Within DFT (PBEsol), Ta3NbTi2C6 (space group C2, no. 5) (at 10 GPa) is found to have an electronic density of states near the Fermi level (within about 0.4 eV) of 0.304 states/eV per atom.
GeBiSbTe4 (space group C2/m, no. 12) (-2.4% biaxial strain in the (001) plane, other dimensions held) was studied in RPBE (remark: doubtful: the average over energy may be far from the value at the Fermi level itself, and can even change the other way), where its electronic density of states near the Fermi level (within about 0.4 eV) equals 0.429 states/eV per atom.